Calculated properties

Compound & Symmetry & Functional & Result \\
\hline
monoclinic BaSrCN$_2$I$_2$ & Cm & HSE & calculated least direct gap 4.91 eV; calculated band gap with spin-orbit coupling 4.65 eV; calculated least direct gap with spin-orbit coupling 4.78 eV \\
tetragonal Pt$_4$Ti$_2$ZrSb$_4$ & I$\bar{4}$2m & GW (G0W0@r2SCAN) & calculated least direct gap 1.44 eV; quasiparticle weight at valence top 0.73; quasiparticle weight at conduction bottom 0.68; calculated band gap with spin-orbit coupling 1.07 eV; calculated least direct gap with spin-orbit coupling 1.31 eV \\
monoclinic ThAg$_2$Br$_8$ & C2/m & r2SCAN+rVV10 & calculated least direct gap 1.82 eV; calculated band gap with spin-orbit coupling 1.79 eV \\
monoclinic La$_2$AgKBr$_8$ & P2/m & HSE & calculated least direct gap 3.80 eV; calculated band gap with spin-orbit coupling 3.77 eV \\
Ba2CaMnO6 & C2/c & HSE & calculated least direct gap 0.44 eV \\
tetragonal InBa$_2$O$_3$Br & P4/nmm & HSE & calculated least direct gap 3.80 eV; calculated band gap with spin-orbit coupling 3.27 eV \\
rhombohedral VKCs$_2$F$_6$ & R$\bar{3}$m & HSE & calculated least direct gap 3.72 eV \\
monoclinic Ru$_2$NiSrO$_8$ & C2/m & HSE & calculated least direct gap 2.13 eV \\
monoclinic InZnRbAs$_2$ & C2/m & r2SCAN+rVV10 & calculated least direct gap 0.78 eV \\
triclinic C$_{10}$H$_{12}$O$_3$ & P$\bar{1}$ & HSE & calculated least direct gap 4.68 eV; calculated band gap with spin-orbit coupling 4.58 eV \\
triclinic C$_{18}$H$_{14}$AuCl$_2$PS & P$\bar{1}$ & HSE & calculated least direct gap 3.56 eV; calculated band gap with spin-orbit coupling 3.57 eV; calculated least direct gap with spin-orbit coupling 3.59 eV \\
monoclinic ZnAg$_2$P$_2$S$_6$ & C2/c & HSE & calculated least direct gap 2.98 eV; calculated band gap with spin-orbit coupling 2.97 eV \\